Computed values

tetragonal FrMg4Bi2Sb [P4/mmm, No. 123] / r2SCAN+rVV10 / m*_DOS (electrons) 0.47 m_0 / N_C (300 K) 8.1e+18 cm^-3 / energy separation between the two lowest conduction bands 0.00 eV / effective mass of holes 0.93 m_0 / m*_DOS,h 2.6 m_0 / VB effective density of states at 300 K 1e+20 cm^-3
monoclinic AgInZrSe3 [P21/m, No. 11] / r2SCAN+rVV10 / m*_DOS (electrons) 4.0 m_0 / N_C (300 K) 2e+20 cm^-3 / energy separation between the two lowest conduction bands 0.14 eV / effective mass of holes 0.42 m_0 / m*_DOS,h 0.43 m_0 / VB effective density of states at 300 K 7.1e+18 cm^-3